Computed values

compound & symmetry & case & method & result \\
\hline
TaRuNiSi3 & Cm & - & DFT-r2SCAN & a-axis length 6.817 Å; b lattice parameter 3.933 Å; c lattice constant 7.116 Å; crystallographic density Dx 7.807 g/cm³; mean nearest-neighbour (NN) spacing 2.418 Å; average distance from Ta to its 10 nearest neighbors 2.678 Å \\
Zn2PBr & I-42d, No. 122 & - & DFT-PBEsol & a-axis length 5.651 Å; c lattice constant 11.46 Å; crystallographic density Dx 4.388 g/cm³; mean nearest-neighbour (NN) spacing 2.373 Å; average distance from Br to its 4 nearest neighbors 2.682 Å \\
rhombohedral LaGaO3 & R-3c & W substituting for La, 1 in 6 & DFT-r2SCAN & a-axis length 5.494 Å; c lattice constant 13.46 Å; mean dopant-site bond length (CN = 3) 2.152 Å; ΔV_atom/V_atom -0.490 % \\
Cu2TlAlSe4 & I-42m, No. 121 & Cd at the Cu position, 1 in 8 & DFT-r2SCAN & a-axis length 5.865 Å; c lattice constant 11.29 Å; mean dopant-site bond length (CN = 4) 2.641 Å; ΔV_atom/V_atom 3.020 % \\
Mg3ZnSe3Te & Pmm2, No. 25 & - & DFT-HSE06 & a-axis length 4.233 Å; b lattice parameter 4.262 Å; c lattice constant 11.99 Å; crystallographic density Dx 3.858 g/cm³; mean nearest-neighbour (NN) spacing 2.571 Å; average distance from Se to its 4 nearest neighbors 2.570 Å \\
NaLi2LaBi2 & C2/m & - & DFT-r2SCAN & a-axis length 8.349 Å; b lattice parameter 4.819 Å; c lattice constant 7.759 Å \\
In3Ga3As4Sb2 & Pm, No. 6 & - & DFT-r2SCAN & a-axis length 7.403 Å; b lattice parameter 4.267 Å; c lattice constant 10.51 Å \\
CoNiCuAl & F-43m, No. 216 & - & DFT-PBEsol & a-axis length 5.614 Å; crystallographic density Dx 7.815 g/cm³; mean nearest-neighbour (NN) spacing 2.431 Å; shortest nearest-neighbor distance 2.431 Å \\